Calculated properties

[r2SCAN meta-GGA] amorphous In-Ga-Zn oxide (In:Ga:Zn = 4:1:1), O atom (bonded to 2 In, 1 Ga and 1 Zn; 2.70 Å from the defect) at an O vacancy (charge +2; the missing O was bonded to 3 In and 1 Ga; nearest metals In at 2.2 Å, In at 2.3 Å, In at 2.4 Å, Ga at 2.4 Å and In at 3.1 Å) (remark: not checked against measurements; a learned potential made the glass; without the cell's charged background, about 0.2 eV higher per unit of positive charge; with the core hole its sign may differ): O 1s BE shift (initial state only) vs. mean O BE of the defect-free film = 0.68 eV, ΔEB(O 1s, initial state) with respect to the same site in the defect-free cell = 0.69 eV